Calculated properties

At the r²SCAN level, a Ga atom (neighbours O at 1.89, 1.90, 1.93 and 2.25 Å; H at 1.62 Å; nearest metal Zn at 2.91 Å; 1.62 Å from the defect) at an O vacancy holding two H (charge 0; as two H on metals; the missing O was bonded to 2 Ga and 1 Zn; nearest metals Ga at 1.7 Å, Zn at 2.6 Å, Ga at 2.6 Å, Ga at 3.1 Å and Ga at 3.1 Å) in amorphous indium gallium zinc oxide with an atomic ratio of In:Ga:Zn = 1:2:1 (remark: not checked against measurements; a learned potential made the glass; includes a lasting rearrangement of the glass; with the core hole its sign may differ) shows an initial-state Ga 1s core-level binding energy shift relative to the Ga average in the defect-free film of 0.09 eV and an initial-state Ga 1s core-level binding energy shift relative to the same atom in the defect-free structure of 0.01 eV.
According to PBEsol, diffusion of the pair of substitutional Mg and a vacancy on Si sites in bulk MnP-type NiSi (remark: not checked against measurements) has an E$_{mig}$ of 1.40 eV.
According to HSE06 on r2SCAN geometries, an ordered alloy with Sb substituting for 1 of 16 Ge atoms in Ge (Fd$\bar{3}$m, #227) (neutral Ge$_{15}$Sb supercell, space group R3m, uniaxial tension along [111], all other stress components relaxed) (remark: on a coarse k-mesh that may miss the band edges) has an energy gap E$_{g}$ at the strain where the r2SCAN stress is largest (top of the filled states to bottom of the empty states, vanishing if the solute adds free electrons or holes) of 0.00 eV.
At the LDA on r2SCAN+rVV10 geometries level, a shorted capacitor of polar (Pca21) HfO2 (111) between Co(0001) electrodes (6 cation planes thick, hcp Co strained to fit the film, abrupt single-domain model, polarization counted from cubic fluorite) (remark: the same calculation in r2SCAN+rVV10 missed its lab check; an electrode reconstructed; includes any change in the interface's bonding) shows an n-type SBH difference between polarization states (away from minus toward the electrode) of -0.08 eV.
At the r2SCAN+rVV10 level, (Ba, Nb)-codoped t-ZrO$_{2}$ (P42/nmc) with dopants on 3.12% and 6.25% of cation sites, respectively (unstressed, disorder represented by a single Zr$_{29}$Nb$_{2}$BaO$_{64}$ quasirandom cell) (remark: this method missed its lab check) shows an energy relative to the polar orthorhombic Pca2_1 phase of 15.9 meV per formula unit.
At the HSE06//r2SCAN+rVV10 level, the removal of one surface atom as SiF2(g) on Si(111) surface with every top-layer Si capped by one OH, after 5.2 OH per nm² are exchanged for F (A = 1.15 nm² per surface cell) (remark: not checked against measurements; an upper bound) shows a minimum removal energy over the sites sampled, any ligands coming from the surface of 5.17 eV.
At the r²SCAN level, an O atom (bonded to 1 In and 2 Ga at 1.83 to 2.16 Å) in a-InGaO (In:Ga = 1:5) (defect-free, melt-quenched sample 8) (remark: such values missed their lab check; a learned potential made the glass) shows a C_Q (e²qQ/h) of ¹⁷O of 5.84 MHz and an electric field gradient asymmetry parameter of 0.13.
At the rev-vdW-DF2 level, Mo(PF$_{3}$)$_{6}$ adsorbed on Si-terminated tetragonal MoSi$_{2}$(112) precovered with 3.6 CH$_{3}$ per nm² (lateral cell area: 1.65 nm²) shows an adsorbate net charge from Bader charge analysis of -0.08 e, a work function change upon adsorption, ΔΦ of -0.02 eV and a highest-frequency harmonic mode of the adsorbate of 912 1/cm.
At the optB88-vdW//rev-vdW-DF2 level, the dissociation of adsorbed Ta(CH$_{3}$)$_{3}$Cl$_{2}$ into adsorbed Ta(CH$_{2}$)(CH$_{3}$)$_{2}$Cl$_{2}$ and H on the Ta-covered, Si-terminated TaSi$_{2}$(10$\bar{1}$2) surface (17.7 Ta nm⁻²) (lateral cell area: 1.53 nm²) (remark: the same calculation in rev-vdW-DF2 missed its lab check on clean surfaces' barriers; the layer has a lower arrangement that the search missed) shows an E$_{TS}$ relative to the gas-phase reactant of -4.60 eV and a transition-state energy relative to that on the clean surface, both referenced to the gas phase of -4.04 eV.
According to r²SCAN, a Ga atom (neighbours O at 1.83, 1.84 and 1.94 Å; H at 1.54 Å; nearest metal Ga at 2.91 Å; 1.54 Å from the defect) at interstitial H (charge -1; as H on metal; nearest metals Ga at 1.5 Å, Ga at 2.6 Å, Ga at 3.4 Å, Ga at 3.4 Å and Ga at 3.5 Å) in glassy Ga$_{2}$O$_{3}$ (remark: not checked against measurements; a learned potential made the glass; usually not the lowest form at this charge; without the cell's charged background, about 0.2 eV higher per unit of positive charge; with the core hole its sign may differ) has an initial-state Ga 1s core-level binding energy shift relative to the Ga average in the defect-free film of -0.73 eV and an initial-state Ga 1s core-level binding energy shift relative to the same atom in the defect-free structure of -0.75 eV.
According to PBEsol + non-self-consistent spin-orbit coupling on rescaled r2SCAN geometries, a freestanding 1.9 nm (10$\bar{1}$0) film of trigonal Pd$_{2}$Al$_{3}$ (P$\bar{3}$m1, #164) (thickness 16 atomic layers, two Al-terminated surfaces, T = 300 K, I ∥ [0001]) (remark: not checked against measurements) has a Sharvin conductance per width G$_{Sh}$/W at a Fermi-level offset of -0.2 eV of 8.94 G₀/nm, a Sharvin conductance per width G$_{Sh}$/W at a Fermi-level offset of -0.1 eV of 8.44 G₀/nm, a Sharvin conductance per width G$_{Sh}$/W at a Fermi-level offset of +0.1 eV of 8.21 G₀/nm and a Sharvin conductance per width G$_{Sh}$/W at a Fermi-level offset of +0.2 eV of 8.84 G₀/nm.
At the HSE06 level, substitutional Te on the O site in alpha-quartz SiO$_{2}$ (P3$_{2}$21, #154) (charge +1, spin 1/2, about C1 symmetry, nucleus: O with 2 Si at 1.62 to 1.63 Å, 3.13 Å from the atom with the most spin) shows an isotropic hyperfine parameter a for ¹⁷O of -5.00 MHz, an electron–nuclear dipolar coupling constant T for ¹⁷O (A∥ = A$_{iso}$ + 2T) of -2.96 MHz, a ¹⁷O quadrupolar coupling constant C$_{Q}$ of -5.59 MHz, an asymmetry parameter η of 0.01, a net spin within the atom's Voronoi cell of 0.023 electrons and a site-projected net spin of s character (PAW sphere) of 0.001 electrons.
At the r2SCAN+rVV10//rev-vdW-DF2 level, the reaction CH3CH2I* → C2H5* + I* on Ru(0001) precovered with 2.9 CH2CHCH2 per nm² (1.02 nm² cell) (remark: the same calculation in rev-vdW-DF2 missed its lab check on clean surfaces' barriers; the program warned about an electronic state; any barrier to entering the layer is left out) shows an E$_{TS}$ relative to the gas-phase reactant of -1.25 eV.
At the HSE06 ΔSCF on r2SCAN+rVV10 geometries level, an F atom (bonded to S, and to Al of the surface) of intact adsorbed SF4 on clean α-Al$_{2}$O$_{3}$(0001) slab (areal coverage of 0.73 per square nanometer) (remark: its lab check passed, but had no case like this; partly dissociated, with a bond stretched by over 18%; at best metastable, as a reacted form is lower; less sure, as electrons probably drifted into a level that the hole pulls down) shows a F 1s BE (vs. E$_{vac}$ of the adsorbate-free surface, one-point calibration to experiment) of 692.79 eV.
According to RPBE//rev-vdW-DF2, the reaction Ni(Cp)* → Ni(cyclo[CCHCHCHCH])* + H* on Si-terminated NiSi2(111) precovered with 15.6 Ni per nm² (1.15 nm² cell) has a barrier height from the adsorbed reactant to the transition state of 1.33 eV and a reverse reaction barrier with respect to separately adsorbed products of 0.21 eV.
At the HSE06 ΔSCF on r2SCAN+rVV10 geometries level, a Si atom (bonded to H and 3 Cl, and to N of the surface) of intact adsorbed SiHCl3 on bare β-Si3N4(0001) (coverage 0.67 per nm²) (remark: not checked against measurements; the surface is metastable, as it has a lower form; at best metastable, as a reacted form is lower; less sure, as electrons probably drifted into a level that the hole pulls down) shows a Si 2p3/2 core-level binding energy shift ΔE$_{B}$ referenced to Si coordinated by H and 3 Cl in the free SiHCl$_{3}$ molecule of 0.01 eV.
At the PBE0-D3(BJ)//ωB97X-D3(BJ) level, the gas-phase dissociation PdH(hfac) → Pd(hfac) + H (hfac: hexafluoroacetylacetonato) (remark: not checked against measurements) shows a BDE(0 K) of 2.04 eV.
At the transition-state theory with Eckart tunneling on PBE0-D3(BJ)//ωB97X-D3(BJ) level, the gas-phase reaction Ru(acac)2(CO) + SiH3NHSiH3 → RuH(N(SiH3)2)(acac)2(CO) (second reactant: a molecular model of an imide bridge; surface modeled: silicon nitride; acac: acetylacetonate) (remark: not checked against measurements) shows a base-10 logarithm of the limiting high-pressure rate constant k$_{∞}$ in cm³ molecule⁻¹ s⁻¹ at 100 °C of -32.6, a base-10 logarithm of the limiting high-pressure rate constant k$_{∞}$ in cm³ molecule⁻¹ s⁻¹ at 200 °C of -29.1, a base-10 logarithm of the limiting high-pressure rate constant k$_{∞}$ in cm³ molecule⁻¹ s⁻¹ at 300 °C of -26.8 and a base-10 logarithm of the limiting high-pressure rate constant k$_{∞}$ in cm³ molecule⁻¹ s⁻¹ at 400 °C of -25.2.
According to RPBE//rev-vdW-DF2, NbCl$_{5}$ on Si-terminated NbSi$_{2}$(10$\bar{1}$2) with a preadsorbed CH$_{3}$ density of 6.5 × 10¹⁴ cm⁻² (lateral cell area: 1.53 nm²) (remark: may include a further rebuilding of the surface; a rough estimate, and no saddle; the path's top lies elsewhere) has an E$_{barrier}$ for adlayer penetration, from the gas phase of 2.89 eV.
At the PBEsol on r2SCAN geometries level, the aluminum recoil atom in AlF$_{3}$ (α-AlF$_{3}$, PKA with 6 F neighbours, 176-atom cell, T = 0 K, launched ~3° off [0001], 52° off the nearest bond, impact parameter 1.4 Å with the F atom 1.1 Å ahead, one run, PKA energy 9.09 eV) (remark: not checked against measurements) shows a stored energy of the relaxed damage of 5.07 eV.
At the r²SCAN level, a Zn atom (bonded to 4 O; 3.99 Å from the defect) at an O vacancy holding one H (charge -1; as H on metal; the missing O was bonded to 1 In and 2 Zn; nearest metals Zn at 1.2 Å, In at 1.8 Å, Zn at 2.0 Å, Zn at 3.2 Å and Zn at 3.3 Å) in amorphous indium gallium zinc oxide with an atomic ratio of In:Ga:Zn = 2:1:3 (remark: such values missed their lab check; a learned potential made the glass; it may ionize in a larger cell; metals trap two of the electrons, and in HSE06 such forms are almost never as stable as charge +1) shows an electric quadrupole interaction constant C_Q(⁶⁷Zn) of 30.9 MHz and an electric field gradient asymmetry parameter of 0.30.
According to binary-encounter-Bethe (BEB) theory on G0W0 levels//ωB97X-D3(BJ), gaseous CHBr2 (name: dibromomethyl radical) (remark: not checked against measurements) has a Maxwell-averaged electron ionisation rate coefficient ⟨σv⟩ at T$_{e}$ = 2 eV of 3.9e-16 m³/s, a Maxwell-averaged electron ionisation rate coefficient ⟨σv⟩ at T$_{e}$ = 3 eV of 3e-15 m³/s, a Maxwell-averaged electron ionisation rate coefficient ⟨σv⟩ at T$_{e}$ = 5 eV of 1.8e-14 m³/s and a Maxwell-averaged electron ionisation rate coefficient ⟨σv⟩ at T$_{e}$ = 10 eV of 8.6e-14 m³/s.
At the HSE06-D3(BJ)//r2SCAN+rVV10 level, the etch reaction CuCl(s) + TMEDA(g) → CuCl(TMEDA)(g) (TMEDA = tetramethylethylenediamine) of CuCl(s) (F-43m) (remark: only r2SCAN+rVV10 has a lab check's verdict) shows an overall energy of reaction per atom etched of 0.51 eV.
According to PBEsol, the band of the rock of CH3 bonded to N (the 2nd highest in wavenumber of 3 such; one mode per cell) at the reacting site after the step SiMe3(NMe2) → SiMe3* + NMe2* on bare W(110) surface (A$_{cell}$ = 1.1 nm²) (remark: not checked against measurements; the product may have lower forms) has an IR intensity per cell with the field normal to the surface of 0.0 km/mol.
At the r2SCAN+rVV10//rev-vdW-DF2 level, the reaction CH3CH2I* → CH2CH2I* + H* on Rh(111) precovered with 5.0 I per nm² (1.01 nm² cell) (remark: not checked against measurements; an adsorbed state may be short-lived; the slab's lower magnetic state isn't used) shows a reaction energy with each species adsorbed separately of 0.58 eV.
According to r2SCAN+rVV10, a top Sn atom (originally bonded to 6 F) carrying 1 N2H4 on SnF$_{4}$ (001) (A = 1.65 nm² per surface cell) has a Bader partial charge on the tin atom of 2.73 e, a sum of the Bader charges of the ligands of 0.34 e, an outward atomic displacement of Sn of 0.03 Å, a d$_{min}$(Sn–surface) of 2.09 Å and a number of bonds still linking the Sn atom to the surface of 5.
At the r²SCAN level, an In atom (bonded to 4 O; to 6 O without the defect; 2.99 Å from the defect) at interstitial H (charge -1; as a hydroxyl; nearest metals Zn at 2.5 Å, In at 2.5 Å, In at 2.7 Å, In at 2.8 Å and In at 3.0 Å) in amorphous In-Ga-Zn oxide (In:Ga:Zn = 4:1:1) (remark: such values missed their lab check, which had only other elements; a learned potential made the glass; metals trap two of the electrons, and in HSE06 such forms are almost never as stable as charge +1; includes a lasting rearrangement of the glass) shows a ¹¹⁵In nuclear quadrupole coupling constant (C_Q) of -325 MHz and an electric field gradient asymmetry parameter of 0.65.
According to PBEsol on rescaled r2SCAN geometries, a freestanding 1.47 nm (100) film of orthorhombic Cu$_{3}$Al (Pmmn, #59) (7-layer slab, cell setting with a shorter than b) has an electronic density of states at the Fermi energy, N(E$_{F}$) of 0.353 states/(eV atom).
At the RPBE on r2SCAN geometries level, Au solute in trigonal W$_{2}$C (P$\bar{3}$1m, #162) (chemical potentials bounded by the elemental phases or spontaneous vacancy formation, competing compounds not considered) (remark: the same calculation in r2SCAN missed its lab check) shows an equilibrium activation energy for diffusion by the W vacancy mechanism, relative to its most stable site (W-rich limit) of 4.03 eV and an equilibrium activation energy for diffusion by the W vacancy mechanism, relative to its most stable site (C-rich limit) of 3.98 eV.
According to r²SCAN, the oxygen recoil atom in InGaZnO$_{4}$ (layered structure with Ga/Zn ordering, lattice parameters b < a < c, bonded to 1 Ga and 3 In, 182-atom cell, 0 K, knock-on direction roughly 3° off [100], 62° away from the nearest bond direction, path passing 0.9 Å from the In atom 3.9 Å ahead, one trajectory after a 14.3 eV recoil) (remark: not checked against measurements; may be off, as a trajectory didn't conserve energy well; may depend on the k-points and the cell's size) has a highest potential energy of any trajectory frame, referenced to the ideal crystal of 11.07 eV.
According to RPBE, W on Pt(111)-supported pseudomorphic bilayer Ru (one adatom) (remark: the same calculation in r2SCAN+rVV10 missed its lab check on metal adatoms; the added element's arrangement is assumed) has an E$_{b}$ of the adatom relative to the free atom (negative = bound) of -6.178 eV.
According to a collision-limit estimate on CCSD(T)//PBE0-D3(BJ), the gas-phase reaction InMeCl2 → InMeCl + Cl (remark: not checked against measurements) has an upper limit of log10 k∞ (k∞ in s⁻¹) at 200 °C of -25.0, an upper limit of log10 k∞ (k∞ in s⁻¹) at 300 °C of -17.7 and an upper limit of log10 k∞ (k∞ in s⁻¹) at 400 °C of -12.5.